| formula | space group | method | formation energy referenced to the F-43m phases of BN and BAs [meV/atom] |
|---|---|---|---|
| tetragonal B2AsN | P-4m2 | vdW-DF3-opt2 | 718.9 |
| cubic B4As3N | P-43m | HSE06 | 487.5 |